Computed values

* Cs<sub>2</sub>PbF<sub>6</sub> in P-3m1, #164, (11-20) surface plane, slab thickness = 9.6 Å: DFT-HSE06 calculated electronic band gap 5.61 eV